Simulation summary

crystal & case & method & remark & result \\
\hline
amorphous HfO2 (6.7 OH/nm²) after the reaction Mo(CO)6 → Mo(CO)5* + CO & reaction Mo(CO)5* + H2 → Mo(CO)4(H2)* + CO, slab cell with a surface area of 1.19 nm² & rev-vdW-DF2//r²SCAN+rVV10 & not checked against measurements; one patch of a glass that a learned potential made & energy of the adsorbed products relative to the separated reactants 0.77 eV; ΔE_rxn (separated reactants → separated products) 1.11 eV; by-product desorption energy 0.33 eV \\
TiN(111), with a full layer of O in the places of the next N, and H on one O in three & reaction O-H* + Ru(cymene)(chd) → O-Ru(cymene)(chd·H)* (Ru(cymene)(chd) = (1,3-cyclohexadiene)(p-cymene)ruthenium), 0.93 nm² cell & r²SCAN+rVV10 & not checked against measurements & energy of the adsorbed products relative to the separated reactants -0.82 eV \\